{"compound": "CuAu-ordered InGaP2", "space_group": "P-4m2", "system": "start: r²SCAN, carriers: holes", "method": "G0W0@r²SCAN, with spin-orbit coupling where it matters, at 300 K", "DOS mass of holes mdh from G0W0 quasiparticle bands [m₀]": 0.51}
{"compound": "Tl2HfSe3", "space_group": "No. 11", "system": "start: r²SCAN, carriers: holes", "method": "G0W0@r²SCAN, with spin-orbit coupling where it matters, at 300 K", "DOS mass of holes mdh from G0W0 quasiparticle bands [m₀]": 0.44}
{"compound": "Mg7In8SnSe16S4", "space_group": "No. 156", "system": "start: HSE06, carriers: holes", "method": "G0W0@HSE06, with spin-orbit coupling where it matters, at 300 K", "DOS mass of holes mdh from G0W0 quasiparticle bands [m₀]": 1.31}
{"compound": "Rb2MgZnF6", "space_group": "P4/mmm", "system": "start: r²SCAN, carriers: holes", "method": "G0W0@r²SCAN, with spin-orbit coupling where it matters, at 300 K", "DOS mass of holes mdh from G0W0 quasiparticle bands [m₀]": 2.93}